Calculated properties

HSE gives IrGa5Si3O15 in P2_1/m, #11 a calculated E_gap of 3.19 eV.